Simulation summary

PBE0 predicts that the C_O–F_O complex in beta-gallia has an ε(+/−) − E_v of 3.52 eV.
HSE06 gives the B_Si–Hf_Si complex in β-trisilicon tetranitride in P6_3/m an ε(0/−) − E_v of 0.90 eV and an E_c − ε(0/−) of 4.87 eV.
HSE06 gives V_S in Mg4P6N12S in I-43m (remark: further charges may be stable) an ε(−/2−) − E_v of 5.96 eV and an E_c − ε(−/2−) of 0.39 eV.
HSE06 gives the Sn_In–V_As complex in CuAu-I ordered InGaAs2 in P-4m2 (alloy with ordered site occupancy) an ε(2+/0) − E_v of 0.55 eV and an E_c − ε(2+/0) of 0.08 eV.
r2SCAN+rVV10 with HSE06 band edges gives F_O in C16H10Cl4O6Zn in P-1 (Wyck. 2i, x/a = 0.03, y/b = 0.97, z/c = 0.68) (remark: further charges may be stable) an ε(+/−) − E_v of 1.56 eV and an E_c − ε(+/−) of 2.72 eV.
r2SCAN with HSE06 band edges gives In_Mg in Mg2InSbN4 in Pmn2_1 an ε(+/0) − E_v of 2.21 eV and an E_c − ε(+/0) of 0.03 eV.
r2SCAN+rVV10 with HSE06 band edges predicts that La vacancy in CaLaAgTe3 in P21/m (remark: further charges may be stable) has an ε(+/3−) − E_v of 0.33 eV and an E_c − ε(+/3−) of 0.92 eV.
HSE06 predicts that the Cd_In–V_In complex in InP (indium(III) phosphide) (remark: Cd_In–v_In can rearrange into a lower defect; at or just beyond a band edge in HSE06) has an ε(3−/4−) − E_v of 1.45 eV and an E_c − ε(3−/4−) of -0.10 eV.